DFT results

| Crystal | Space group | Case | Theory | Remark | Result |
|---|---|---|---|---|---|
| tantalum hemicarbide (Ta2C) | P-3m1 | Ta vacancy (V(Ta)) diffusion, self-diffusion, element-rich limits from the pure elements or the onset of spontaneous vacancy formation, other compounds neglected | r²SCAN | this method missed its lab check; diffusion in real samples may be far faster | activation energy for diffusion including vacancy formation in the tantalum-rich limit 8.58 eV; activation energy for diffusion including vacancy formation in the carbon-rich limit 7.48 eV |
| nickel monoaluminide (NiAl) | Pm-3m | vacancy-mediated migration of Ag, Ni-substitutional, in a pair with V_Ni, rich limits at Δμi = 0 or zero vacancy formation energy, whichever is reached first, without other compounds | r²SCAN | this method missed its lab check; an upper bound; diffusion in real samples may be far faster | activation energy for diffusion including vacancy formation in the nickel-rich limit 3.76 eV; activation energy for diffusion including vacancy formation in the aluminum-rich limit 2.71 eV |